Calculated properties

We ran DFT (PBEsol) on Ti2NbSi (Cmcm, #63) and found that its formation energy from the elements is -0.51 eV atom⁻¹.
When Ag24AsP7Se32 (Cm) is calculated with r2SCANh, the formation energy from the elements is -0.19 eV atom⁻¹.
When Cd2ZnS3 (Cmc21, #36) is calculated with r2SCAN+rVV10, the formation energy from the elements is -0.85 eV atom⁻¹.
We ran r2SCAN meta-GGA on Lu7Ru2Te2 (Imm2, #44) and found that its formation energy from the elements is -0.77 eV atom⁻¹.